Calculations on W2HfSnTe8 [C2/m, #12] with PET-MAD-S 1.6 (machine-learned potential) (remark: without LO-TO splitting) yield a top zone-centre optical mode of 196 1/cm.
With DFT-r2SCAN, we obtain for LaTaO4 (lanthanum tantalate) [P2/c, #13] an effective mass of electrons of 1.62 mₑ.
Calculations on hcp magnesium [P63/mmc, #194] (-1.2% isotropic strain within the (11-20) plane) with MEAM (force field) yield a lowest zone-centre optic mode frequency (negative when imaginary) of 140.8 1/cm.
With SevenNet-0 (machine-learned potential), we obtain for In5PAs4 [I-4] (+2% biaxial strain in the (001) plane, other dimensions held) a strain-induced change in total energy of 6.540 meV per atom and a ⟨σ∥⟩ (tension positive) of 1.716 GPa.